Within DFT-r2SCAN, KInCl3 (#148) is found to have a calculated maximum gap around the Fermi energy of 2.576 eV and a calculated gap between the highest occupied and lowest unoccupied levels of 2.576 eV. Within DFT-HSE06, gallium at the manganese position in YCuMnTe3 (#63) (sublattice concentration 1/6) is found to have a net spin magnetisation per cell of 24.18 μB and a maximum local spin moment of 4.505 μB. Within EV93, Ag3Te (100) (#139) (film thickness 8.5 Å) is found to have a workfunction of 3.87 eV. Within DFT-PBEsol, indium at the tin position in Cu2Sn (#129) (sublattice concentration 1/8) is found to have a ΔE_sub of 0.21 eV. Within DFT-r2SCAN, Mg2BeHg9S6Te6 (Cm) is found to have a volumetric mass density of 6.715 g/cm3, a mean NN distance of 2.523 Å, an a of 7.561 Å, a unit-cell edge length b of 13.08 Å, a unit cell dimension c of 14.33 Å and a β angle of the conventional unit cell of 100.1 degrees. Within DFT-HSE06, WNi12Zn3 (P4/mmm) is found to have an E_form of -0.09 eV/atom. Within DFT-r2SCAN, Mg3Hf2TiN6 (#12) is found to have an average volume per atom of 10.8 A^3/atom. TaRh4Al5 (110) (#123) (film thickness 6.2 Å) was studied in DFT-r2SCAN, where its electronic density of states near the Fermi level (within about 0.2 eV) equals 0.613 states/eV per atom. Within DFT-r2SCAN, germanium at the niobium position in KNaLaNbO5 (#129) (sublattice concentration 1/4) is found to have a calculated maximum gap around the Fermi energy of 3.508 eV and a calculated gap between the highest occupied and lowest unoccupied levels of 0.441 eV. Ti10Sn7 (10-11) (#162) (film thickness 8.7 Å) was studied in DFT-HSE06, where its workfunction equals 3.80 eV. AgNi2GaF8 (100) (#65) (film thickness 10.0 Å) was studied in HISS, where its IP equals 7.59 eV. The neutral aluminum vacancy in GaAlS2Se (#8) (30-atom supercell) was studied in DFT-r2SCAN, where its maximum local spin moment equals 0.133 μB. Within HSE12, a sheet of SnTeS4 (#12) (thickness of 2 layers) is found to have a CBM depth below vacuum of 4.79 eV. Within mBEEF, mercury at the sodium position in Cs2NaLi3As2 (#6) (sublattice concentration 1/4) (remark: doubtful: it includes the strain energy of another functional's geometry) is found to have a ΔE_sub of 0.58 eV. Within DFT-PBEsol, gold at the indium position in NaCl-type InTe (sublattice concentration 1/16) is found to have a ΔE_sub of 0.46 eV. Sb2Sc2Se3Te3 (#8) was studied in PET-OMAD-S+D3(BJ) (machine-learned potential), where its average volume per atom equals 25.4 A^3/atom.